Task: estimate the r2SCAN ΔSCF on r2SCAN+rVV10 geometries result for a surface Ta atom (bonded to 5 N, and to Cl of the adsorbate; 0.6 Å below the adsorbate-free surface's top heavy atom) beside intact adsorbed AlMe2Cl on clean (100) facet of the cubic polymorph of TaN (distorted structure) (coverage 0.65 per nm²) (remark: its lab check passed, but had no case like this; the thin slab distorts; the surface is metastable, as it has a lower form; the slab is probably too thin, so it may be 0.4 eV off).
Answer: ΔE_B(Ta 4f7/2) relative to the substrate line -0.11 eV, Ta 4f7/2 BE shift from the substrate line (initial-state part only) -0.21 eV and Ta 4f7/2 core-level shift from the substrate line (final-state part only) 0.10 eV